Within GGA-PBEsol, LiClF₄ [I4̄, tetragonal] is found to have a volume of 15 Å³ per atom.
BeCd₂HgSe₄ [Pmm2, orthorhombic] was studied in GGA-PBEsol, where its shear modulus (Hill average) equals 19.57 GPa, its Young's modulus (Hill average) equals 52.54 GPa, its Poisson's ratio (Hill average) equals 0.342, its longitudinal speed of sound in a polycrystal equals 3.615 km/s and its transverse speed of sound in a polycrystal equals 1.771 km/s.